amorphous InGaZnO4 generated with a cooling rate of 270 K/ps, Ga atom (neighbours O at 1.84, 1.86 and 1.87 Å; H at 1.59 Å; nearest metal Zn at 2.93 Å; 1.59 Å from the defect) at an O vacancy holding one H (charge -1; as H on metal; the missing O was bonded to 2 In, 1 Ga and 1 Zn; nearest metals Ga at 1.8 Å, Zn at 1.9 Å, In at 2.3 Å, In at 3.5 Å and In at 3.6 Å) | HSE06 ΔSCF on r²SCAN geometries (remark: not checked against measurements; a learned potential made the glass; metals trap two of the electrons, and in HSE06 such forms are almost never as stable as charge +1; includes a lasting rearrangement of the glass; without the cell's charged background, about 0.2 eV higher per unit of positive charge) | XPS chemical shift ΔEb of the Ga 2p level relative to its mean in the defect-free film: -0.18 eV
β-Ga2O3 (C2/m), Te on O's site, charge 0, on the O site with 3 Ga at 1.84 to 1.94 Å, atom: Ga with 3 O at 1.82 to 1.85 Å and 1 Te at 2.43 Å, 2.4 Å from the defect | HSE06 ΔSCF on r²SCAN geometries (remark: such values missed their lab check, which had only other elements) | ΔEB(Ga 2p) relative to the same site in the perfect lattice: 0.14 eV | Ga 2p core-level shift with respect to the site-averaged pristine bulk value: 0.18 eV